Calculated properties

Formula; System; Functional; Remark; E_vac − E_VBM [eV]
hafnium nitride iodide; isolated sheet; optB88-vdW; -; 5.28
tin diselenide; isolated sheet, both in-plane lattice constants changed by +2.4%; HSE06@PBE; -; 6.70
scandium indium selenide ScInSe3; isolated sheet; r2SCAN; -; 6.61
GeBi2STe3; isolated sheet, uniaxial ΔL/L_0 = +4.5% along the in-plane direction orthogonal to a shortest lattice vector; LDA; doubtful; 5.57
ordered WS1.5Se0.5; isolated sheet; PBE0@PBE; doubtful; 6.30
ordered Sn0.5Ge0.5Se; isolated sheet, uniaxial ΔL/L_0 = +3.2% along the in-plane direction orthogonal to a shortest lattice vector; PBE; doubtful: the k-points may have missed a band edge, or a crossing of bands; 4.43
ordered AlSe0.5S0.5; isolated sheet; PBE; doubtful; 5.97
lead(II) oxide; isolated sheet, uniaxial ΔL/L_0 = +3% along the in-plane direction orthogonal to a shortest lattice vector; HSE06@PBE; -; 5.40
calcium magnesium bromide CaMg2Br6; isolated sheet; PBEsol; -; 7.38
ZrTe2I2; isolated sheet; HSE06@PBE; -; 5.67
chromium disulfide; isolated sheet; LDA; -; 6.11
ordered InSbS0.5Te2.5; isolated sheet; HSE06@PBE; doubtful; 5.66
WMoSe4; sheet; WC; -; 5.24
platinum zirconium titanium sulfide PtZrTiS6; isolated sheet, both in-plane lattice constants changed by +1.5%; r2SCAN; -; 6.60
Hf4Se3S5; sheet, +2.4% biaxial strain in its plane; PBEsol; -; 6.05
platinum ditelluride; isolated sheet; PBEsol; -; 4.77